The (010) surface of Ag2In2SiS6 (Cc) (ending in S (out of SiS4) over SiS3 (out of SiS4) and Ag) was studied in r2SCAN, where its computed surface band gap equals 1.33 eV.